Simulation summary

| Formula | Case | Method | Remark | Total energy relative to the AbBcA BaCcB stacking [meV per unit cell] | Interlayer separation measured between the facing planes of atoms [Å] |
|---|---|---|---|---|---|
| bilayer of α-In2Se3 (fourfold side up) on α-In2Se3 (fourfold side down) midway between AbBcA BaCcB and AbBcA CbAaC stacking | +1% equibiaxial strain, bottom-up stacking notation, uppercase anions | rev-vdW-DF2 | not checked against measurements; sensitive to the choice of valence shells | 25.52 | 3.032 |